Calculated properties

Ta2O5 (space group Pmmn), +0.75% biaxial strain in the (001) plane by DFT-PBEsol → largest Ta–ligand distance in the first coordination shell 2.210 Å, ε⊥ (normal to the (001) plane) -0.300 %